FeMoTeO6 [P21212] by r²SCAN+U → D_calc 5.16 g/cm3